Compound  Method  Remark  Activation energy E_a (reference: reactants adsorbed separately) [eV]
reaction MoCp2Cl2* + AlH2* → MoCp2Cl* + AlH2Cl* on Mo(110)  r²SCAN+rVV10//rev-vdW-DF2  the same calculation in rev-vdW-DF2 missed its lab check; the path may rise further; the barrier may be far too high, as the path may not begin at the reactant's lowest pose; only an estimate, as no saddle converged  0.81